First-principles data

compound, space group, system, functional, remark, defect formation energy [eV]
GaBPAs, P3m1, "neutral Ga interstitial (Ga_i), 36-atom simulation cell, with respect to the elemental phases", PBEsol, -, 1.99
MoRe3S4Te4, R3m, "neutral Te vacancy (next to 3 Re), 24-atom cell, from the pure elements", PBEsol, -, 2.67
ZrCoBi, F-43m, "neutral antisite Bi on the Co sublattice (BiCo), 24-atom simulation cell, with respect to the elemental phases", r²SCAN, -, 7.27
NbSiC2, P6_3mc, "neutral Nb monovacancy (VNb), 32-atom simulation cell, with respect to the elemental phases", PBEsol, doubtful: it includes the strain energy of another functional's geometry, 3.45
CuCdAsBr, -, "neutral Cu vacancy in a sheet, 36-atom cell, from the pure elements", PBEsol, doubtful, 0.37
In3PAs2, P3m1, "neutral In monovacancy (VIn) (next to 1 As and 3 P), 24-atom simulation cell, with respect to the elemental phases", WC, doubtful: it includes the strain energy of another functional's geometry, 4.02
Zn2InAl3O8, Cm, "neutral Al vacancy (site 2 of 3), 28-atom cell, from the pure elements", MACE-MPA-0 (machine-learned potential), -, 10.82
PbSnO2, I-4m2, "neutral O monovacancy (VO) (site 3 of 4), 32-atom simulation cell, with respect to the elemental phases", rVV10, doubtful, 3.89
Al, Fm-3m, "neutral N interstitial, 36-atom cell, from the pure elements", PBE, doubtful: it includes the strain energy of another functional's geometry, -0.88
β-TiCl3, -, "neutral Cl interstitial (Cl_i), supercell of 24 atoms, under titanium-rich conditions", r2SCAN+rVV10, doubtful: it includes the strain energy of another functional's geometry, 2.93
ScAlN2, R-3m, "neutral O interstitial, 28-atom cell, from the pure elements", PBEsol, -, 1.02
GeSi3, R3m, "neutral Si monovacancy (VSi) (next to 3 Ge and 1 Si), supercell of 28 atoms, under germanium-rich conditions", SevenNet-0 (machine-learned potential), -, 1.49
ScTe, P6_3/mmc, "neutral Te monovacancy (VTe) (site 2 of 2), supercell of 32 atoms, under tellurium-rich conditions", PBE, -, 3.58
HfZrMo4, F-43m, "neutral Mo monovacancy (VMo), 24-atom simulation cell, with respect to the elemental phases", LAK, doubtful: it includes the strain energy of another functional's geometry, 2.92
Sr2PdO3, Immm, "neutral Pd interstitial (Pd_i), 30-atom simulation cell, with respect to the elemental phases", r²SCAN, -, 3.60
YSc2InN4, R3m, "neutral Y monovacancy (VY), 32-atom simulation cell, with respect to the elemental phases", PBE, -, 7.91
TaNbAl6, Cmmm, "neutral Nb vacancy, under -0.75% of biaxial strain in the (010) plane ({001} on the underlying tetragonal axes), 32-atom cell, from the pure elements", PBEsol, -, 2.51
PdNb2S6, -, "neutral Nb vacancy in a sheet, 27-atom cell, from the pure elements", r²SCAN, -, 6.45
2H-MoS2, P6_3/mmc, "neutral S monovacancy (VS), +1% biaxial (0001) strain, 24-atom supercell, Mo-rich conditions", LDA, doubtful: it includes the strain energy of another functional's geometry, 1.97
TaSi5C6, P3m1, "neutral antisite Si on the Ta sublattice (SiTa), 48-atom simulation cell, with respect to the elemental phases", PBE, -, -0.42
BiSbSeTe2, R3m, "neutral Te interstitial, 35-atom cell, from the pure elements", PBE+D3(BJ), -, 2.34
SnSi7, P3m1, "neutral Si monovacancy (VSi) (site 1 of 7), supercell of 32 atoms, under tin-rich conditions", PBE, doubtful: it includes the strain energy of another functional's geometry, 3.16
ZnS, Cm, "neutral S interstitial (S_i), supercell of 30 atoms, under zinc-rich conditions", r²SCAN, -, 4.47
Mg2CdHgTe4, Pm, "neutral Mg monovacancy (VMg) (site 1 of 2), 32-atom simulation cell, with respect to the elemental phases", MS2, doubtful: it includes the strain energy of another functional's geometry, 3.93